DFT results

* intermetallic AuNiBi$_2$ in P$\bar{3}$m1, #164, (10$\bar{1}$0) slab, 15.0 Å film: HSEsol+SOC (remark: doubtful) N(E) within ~0.2 eV of E$_F$ 0.367 states/eV per atom
* intermetallic MoAl$_4$ in I4/m, #87, (101) slab, 12.4 Å film: PBEsol workfunction 4.25 eV
* ordered SnAs$_{0.8}$P$_{0.2}$ in I4/mmm, #139, (100) slab, 8.0 Å film: r2SCAN+D3(BJ) (remark: doubtful: it includes the strain energy of another functional's geometry) γ$_{surf}$ 0.68 J m⁻²
* M-yttrium orthotantalate, rhenium replacing tantalum, 1 in 4: PBEsol cell spin magnetic moment 2 Bohr magnetons, largest on-site spin moment 0.923 Bohr magnetons
* Zr3WN6 in Cmc21, neutral W vacancy, 40-atom cell, from the pure elements: optB88-vdW (remark: doubtful: it includes the strain energy of another functional's geometry) formation energy 4.52 eV
* Y4Hf2As5P in Cm: PBEsol N(E) within ~0.4 eV of E$_F$ 0.284 states/eV per atom
* intermetallic HfPdCu in I4mm, #107, (110) slab, 14.3 Å film: BLYP calculated band-gap energy 0.00 eV
* indium nickel oxide InNiO$_3$ in R3c, #161, cadmium replacing nickel, 1 in 8: PBEsol largest on-site spin moment 1.210 Bohr magnetons
* Zr$_4$CuC$_2$N in R$\bar{3}$m, #166, (11$\bar{2}$0) slab, 8.2 Å film: SOGGA (remark: doubtful: it includes the strain energy of another functional's geometry) γ$_{surf}$ 2.65 J m⁻²
* Sc$_3$HfC$_2$S$_2$ in P3m1, #156, (11$\bar{2}$0) slab, 5.1 Å film: HSE06 calculated band-gap energy 0.00 eV
* Mg6Pd2Zn in P-3m1: PET-OMAD-S (machine-learned potential) lowest optical phonon frequency at Γ (imaginary shown as negative) 47.53 1/cm
* AgCu3V4O12 in Im-3, neutral O vacancy, 40-atom cell, from the pure elements: HSE06 (remark: doubtful: it includes the strain energy of another functional's geometry) formation energy -2.70 eV